First-principles data

DD-PBE0 on HSE06 geometries predicts that the Al-B pair (Al_{B}–B_{N}) in h-BN (at the measured lattice, charge +1, spin 1/2, about Cs symmetry, nucleus: N with 3 B at 1.40 to 1.46 Å, 2.71 Å from the atom with the most spin, mean of 2 alike) has an isotropic ¹⁴N hyperfine coupling a of 1.41 MHz, an axial ¹⁴N hyperfine coupling b (A∥ = a + 2b) of 2.17 MHz, a quadrupole coupling eQVzz/h of ¹⁴N of 0.51 MHz and a net spin on the atom (in its Voronoi cell) of 0.038 electrons.
PBEsol on HSE06 geometries predicts that the Be-Si pair (Be_{Al}–Si_{Al}) in AlN (aluminum nitride) (charge +1, spin 1/2, about Cs symmetry, nucleus: N with 3 Al at 1.89 Å, with the most spin) has an isotropic ¹⁴N hyperfine coupling a of 14.9 MHz, an axial ¹⁴N hyperfine coupling b (A∥ = a + 2b) of 27.8 MHz, a quadrupole coupling eQVzz/h of ¹⁴N of 4.60 MHz and a net spin on the atom (in its Voronoi cell) of 0.607 electrons.
PBEsol on HSE06 geometries gives the Cd-F pair (Cd_{Ga}–F_{N}) in GaN (gallium nitride) (charge 0, spin 1/2, about C1 symmetry, nucleus: N with 4 Ga at 1.93 to 1.95 Å, 1.94 Å from the atom with the most spin, the lower in isotropic coupling's size of 2 such) (remark: this charge is never the stable one) an isotropic ¹⁴N hyperfine coupling a of 27.0 MHz, an axial ¹⁴N hyperfine coupling b (A∥ = a + 2b) of 2.62 MHz, a quadrupole coupling eQVzz/h of ¹⁴N of -0.25 MHz and a net spin on the atom (in its Voronoi cell) of 0.063 electrons.